Calculated properties

- W2S3Se (P3m1), neutral W vacancy (next to 6 S), under +1% of biaxial strain in the (0001) plane, 24-atom cell: PBE+rVV10L (remark: doubtful: the moment doesn't fit the electron count, so bands are partly filled on this k-mesh) net spin moment of the cell 0.685 μB, largest spin moment on one atom 0.108 μB
- molybdenum disulphide, sheet: AM05 electron affinity 4.23 eV
- (11-20) N1 Na1 Sn1 surface (No. 186), 6.6 Å film: DFT (PBEsol) electron affinity 2.65 eV
- (11-20) hcp platinum surface (No. 194), 9.7 Å film: DFT (PBEsol) (remark: doubtful: it includes the strain energy of another functional's geometry) surface energy 2.09 J/m² [measured: Pt (Fm-3m): mean surface energy 2.28 J/m² (solid at melting point)]